First-principles data

## amorphous InGaZnO4 of low density (5.24 g/cm³), In atom (bonded to 5 O; 3.49 Å from the defect) at an O vacancy (charge 0; the missing O was bonded to 2 In and 1 Ga; nearest metals In at 2.4 Å, In at 2.5 Å, Ga at 3.1 Å, Ga at 3.4 Å and In at 3.5 Å)
r2SCAN meta-GGA results
remark: such values missed their lab check, which had only other elements; a learned potential made the glass; the sign means little, as η is near 1
C_Q (e²qQ/h) of ¹¹⁵In: 183 MHz
quadrupolar asymmetry parameter ηQ: 0.99

## a-InGaZnO (In:Ga:Zn = 3:1:2), In atom (bonded to 5 O; 3.83 Å from the defect) at an O vacancy (charge +2; the missing O was bonded to 3 In and 1 Zn; nearest metals In at 2.4 Å, In at 2.5 Å, In at 2.6 Å, Zn at 2.8 Å and In at 3.5 Å)
HSE06 on r²SCAN geometries results
remark: such values missed their lab check, which had only other elements; a learned potential made the glass
C_Q (e²qQ/h) of ¹¹⁵In: -375 MHz

## In2O3 in the amorphous state, In atom (bonded to 5 O; 2.87 Å from the defect) at an O vacancy (charge +2; the missing O was bonded to 3 In; nearest metals In at 2.5 Å, In at 2.9 Å, In at 3.2 Å, In at 3.6 Å and In at 3.8 Å)
r2SCAN meta-GGA results
remark: such values missed their lab check, which had only other elements; a learned potential made the glass; includes a lasting rearrangement of the glass
C_Q (e²qQ/h) of ¹¹⁵In: 290 MHz
quadrupolar asymmetry parameter ηQ: 0.21

## a-InGaZnO (In:Ga:Zn = 2:2:1), In atom (bonded to 5 O at 2.09 to 2.23 Å) (the higher in coupling of 2 such), defect-free, quenched sample 5
LAK on r²SCAN geometries results
remark: such values missed their lab check, which had only other elements; a learned potential made the glass
C_Q (e²qQ/h) of ¹¹⁵In: 281 MHz

## amorphous In-Ga oxide (In:Ga = 3:1), In atom (bonded to 6 O; 3.70 Å from the defect) at an O vacancy (charge +2; the missing O was bonded to 3 In; nearest metals In at 2.2 Å, In at 2.3 Å, In at 2.3 Å, In at 3.6 Å and In at 3.6 Å)
r2SCAN meta-GGA results
remark: such values missed their lab check, which had only other elements; a learned potential made the glass
C_Q (e²qQ/h) of ¹¹⁵In: 181 MHz
quadrupolar asymmetry parameter ηQ: 0.77

## a-InGaZnO (In:Ga:Zn = 4:1:1), In atom (bonded to 5 O; to 6 O without the defect; 2.56 Å from the defect) at an O vacancy holding one H (charge +1; as H on metal; the missing O was bonded to 2 In, 1 Ga and 1 Zn; nearest metals Ga at 2.0 Å, Zn at 2.2 Å, In at 2.4 Å, In at 2.6 Å and In at 2.8 Å)
LAK on r²SCAN geometries results
remark: such values missed their lab check, which had only other elements; a learned potential made the glass
C_Q (e²qQ/h) of ¹¹⁵In: 187 MHz

## amorphous InGaO_x (In/Ga = 1/1), In atom (bonded to 6 O at 2.06 to 2.36 Å), defect-free, quenched sample 1
HSE06 on r²SCAN geometries results
remark: such values missed their lab check, which had only other elements; a learned potential made the glass
C_Q (e²qQ/h) of ¹¹⁵In: -250 MHz

## amorphous In-Ga-Zn oxide (In:Ga:Zn = 5:1:3), In atom (bonded to 5 O; 3.85 Å from the defect) at an O vacancy holding one H (charge +1; as H on metal; the missing O was bonded to 3 In and 1 Zn; nearest metals In at 2.0 Å, In at 2.4 Å, In at 2.5 Å, Zn at 2.9 Å and In at 3.4 Å)
r2SCAN meta-GGA results
remark: such values missed their lab check, which had only other elements; a learned potential made the glass; the structure isn't a minimum in HSE06
C_Q (e²qQ/h) of ¹¹⁵In: 254 MHz
quadrupolar asymmetry parameter ηQ: 0.38